First-principles data

Calculations on hexagonal AgBa6InN2 (P-6m2) with DFT-r2SCAN yield a root-mean-square Fermi velocity of 2.81 10⁵ m/s.
With Boltzmann equation in r2SCAN, we obtain for rhombohedral CdO3Zr (R3c) (temperature: 300) a mean lattice thermal conductivity in r2SCAN at 300 K of 5.75 W/(m K).
With phonons alone in PBEsol, at 300 K, we obtain for NaSn2P2 (R-3m) a mean free path of electrons at 300 K of 4.0 nm.
With r2SCAN+D4, we obtain for GeI2 (P63/mmc) a net magnetic moment of 0.00 μB/atom.
With phonons alone in PBEsol, at 300 K, we obtain for cubic BaO3Ta (Pm-3m) a mean free path of electrons at 300 K of 17.9 nm.
Calculations on rhombohedral CaCl3Ga (R3c) with G0W0 with spin-orbit coupling yield a calculated band gap of 6.52 eV.
Calculations on cubic AgS4Sc3 (Pm-3m) with DFT-PBEsol yield a volume of 17.6 Å³/atom.
Calculations on Rb2PbF6 (P-3m1) with DFT-HSE06 yield a calculated least direct gap of 5.68 eV.
Calculations on orthorhombic CaI3K (Cmcm) with r2SCAN+rVV10 yield a mean mass of the heavier carrier of 1.69 mₑ and a ratio of the heavier carrier's mean mass to the lighter one's of 2.50.
With DFT-r2SCAN, we obtain for triclinic BrSbTe3Zn5 (P1) a formation energy of -0.48 eV/atom.
With DFT-r2SCAN, we obtain for Os2O5Cl2 (I4/mmm) a width of the clear window above the lowest plasmon of 0.02 eV, a width of the hyperbolic range of photon energy of 0.52 eV, a chroma C* of 21, a lightness L* of 64, a redness a* of -15 and a yellowness b* of 15.
Calculations on trigonal Br2Lu2P (P-3m1) with r2SCAN+rVV10 yield a least plasma energy over polarisations of 0.58 eV, a share of sunlight that a flat surface absorbs of 60 %, a plasmonic quality −ε1/ε2 at 1064 nm of 2.63, a reflectance at 1064 nm of 66 %, a transmittance of daylight through a film 10 nm thick of 89 % and a contrast of the reflectance between polarisations at 1064 nm of 67 points.
With r2SCAN, of the electrons alone, at long wavelengths, we obtain for chromatite (CaCrO4) a refractive index of 1.847 and a birefringence of 0.104.
With DFT-r2SCAN, we obtain for rhombohedral Cl6CuTa (R-3) a volume of 22.7 Å³/atom.
Calculations on rhombohedral O2PdRh (R-3m) with r2SCAN+rVV10 yield a net magnetic moment of 0.00 μB/atom.
With r2SCAN+rVV10, we obtain for tetragonal BrNdO (P4/nmm) (temperature: 300) a lattice thermal conductivity in r2SCAN with dispersion forces at 300 K in the best direction of 7.8 W/(m K), a mean lattice thermal conductivity with one isotope of each element at 300 K by the Boltzmann equation in r2SCAN of 5.94 W/(m K), a share of the heat-carrying phonons' scattering that is by four-phonon collisions at 300 K by the Boltzmann equation in r2SCAN of 9 % and a free path beyond which half of the heat is carried at 300 K by the Boltzmann equation in r2SCAN of 17.9 nm.
Calculations on tetragonal GeNiTa4 (I422) with DFT-r2SCAN yield a formation energy of -0.37 eV/atom.
Calculations on trigonal Li7Pd2 (P-3m1) with DFT-r2SCAN yield a net magnetic moment of 0.00 μB/atom.
Calculations on TiNiBe4 (P-6m2) with phonons alone in r2SCAN, at 300 K yield a mean free path of electrons at 300 K in r2SCAN of 5.3 nm.
With r2SCAN, from the optical spectrum, we obtain for cubic GaGeIr (F-43m) a plasma energy of the free electrons of 7.18 eV.
Calculations on LuGaS2 (R3m) with DFT-r2SCAN yield a formation energy of -1.46 eV/atom.
With DFT-r2SCAN, we obtain for orthorhombic Ge3Ir2Y3 (Cmcm) a density of 8.96 g/cm³, an energy above competing phases of 0 meV/atom, a cohesive energy of 5.80 eV/atom and a states at Fermi level of 0.38 per eV per atom.
With DFT-r2SCAN, we obtain for tetragonal BaClCu (P4/nmm) a static dielectric constant of 14.3.
With r2SCAN+rVV10, we obtain for LaCl (P63/mmc) a formation energy of -1.85 eV/atom.
With DFT-r2SCAN, we obtain for hexagonal SZr2 (P63/mmc) a phonon-limited resistivity at 300 K of 51.2 μΩ cm.
With DFT (LDA), we obtain for NaHfSe2 (P-3m1) a volume of 20.9 Å³/atom.
With DFT-HSE06, we obtain for orthorhombic CaO3Zn2 (Pmn21) a net magnetic moment of 0.00 μB/atom.
Calculations on tetragonal ordered Ba0.5Ca0.5O (P4/mmm) with DFT-r2SCAN yield a volume of 18.0 Å³/atom.
With DFT-r2SCAN, we obtain for rhombohedral AcB3S6 (R3) a density of 4.39 g/cm³, an energy above competing phases of -9 meV/atom and a cohesive energy of 5.04 eV/atom.
Calculations on tetragonal Lu2PS (I41/amd) with DFT-r2SCAN yield a volume of 20.2 Å³/atom.
Calculations on tetragonal ordered TaPtGa0.5Al0.5 (P-4m2) with DFT-HSE06 yield a net magnetic moment of 0.00 μB/atom.
With Boltzmann equation in PET-MAD (on a structure that the potential relaxed and DFT didn't), we obtain for rhombohedral B2MgO6Pt (R-3) (temperature: 300, grain: 20) a mean lattice thermal conductivity at 300 K by the Boltzmann equation in a learned potential of 23.20 W/(m K), a lattice thermal conductivity in its best direction at 300 K by the Boltzmann equation in a learned potential of 28.20 W/(m K), a lattice thermal conductivity in its worst direction at 300 K by the Boltzmann equation in a learned potential of 13 W/(m K), a ratio of the best direction's lattice thermal conductivity to the worst's at 300 K by the Boltzmann equation in a learned potential of 2.17, a mean lattice thermal conductivity with one isotope of each element at 300 K by the Boltzmann equation in a learned potential of 23.70 W/(m K) and a mean width of the phonons, as a share of their frequency, at 300 K by the Boltzmann equation in a learned potential of 0.7 %.